[DFT (PBEsol)] Au1 Ba1 Ir1 Ni1 [R3m]: elastic constant C13 = 27.36 GPa, elastic constant C33 = 120.2 GPa, elastic constant C44 = 6.69 GPa, Drude plasma energy (mean over directions) = 3.158 eV, Drude plasma energy (in the basal plane) = 3.690 eV, Drude plasma energy (along c) = 1.641 eV
[r2SCAN meta-GGA] Ba5S4Se [C2/m]: lowest optical phonon at the zone centre (negative if imaginary) = 59.86 cm⁻¹
[HSE06 hybrid DFT] scandium sesquiselenide (Sc2Se3) [Pnma], ε_biax = +1.5% in the (001) plane: lattice constant a = 10.71 Å, lattice constant b = 3.829 Å, lattice constant c = 10.45 Å, density = 5.066 g/cm³, mean distance to the nearest neighbour = 2.756 Å, shortest distance from Se to its first shell of neighbours = 2.749 Å; vs measured: unstrained Sc2Se3 (Sc2S3 type, orthorhombic, Fddd): density = 4.55 g/cm³ (298 K)
[PBEsol+D3(BJ)] Be1 S1 Se3 Zn3 [P3m1] (remark: doubtful: it includes the strain energy of another functional's geometry): energy of formation = -0.67 eV/atom
[r2SCAN+SOC] Ti3 Y1 [Cmcm]: energy of formation = 0.23 eV/atom
[r2SCAN+SOC] Ga1 Mg1 Rh2 [Fm-3m]: volume = 13.9 Å³/atom
[BEEF-vdW] Al3Ni2 [Immm], +2% biaxial strain in the (100) plane: volume = 13.8 Å³/atom
[r2SCAN meta-GGA] Pt1 S4 Sn1 [P2/m]: energy of formation = -0.24 eV/atom
[HSE06 hybrid DFT] In5 N4 P1 [R3m], at 5 GPa: density of states within about 0.2 eV of the Fermi level = 0.058 states/eV per atom
[HSE06 hybrid DFT] BaPb2N2 [P-3m1] (remark: without LO-TO splitting): top optical phonon = 480 cm-1
[BEEF-vdW] Al3 O7 P1 [R3m]: elastic constant C33 = 316.1 GPa, elastic constant C44 = 79.66 GPa, Poisson's ratio (Hill average) = 0.280, longitudinal speed of sound in a polycrystal = 9.374 km/s, transverse speed of sound in a polycrystal = 5.180 km/s, elastic Debye temperature = 785.9 K
[HSE06 hybrid DFT] hcp nickel [P63/mmc] (remark: doubtful: the run may have ended in a false, metastable or unconverged electronic or spin state; without LO-TO splitting): top optical phonon = 265 cm-1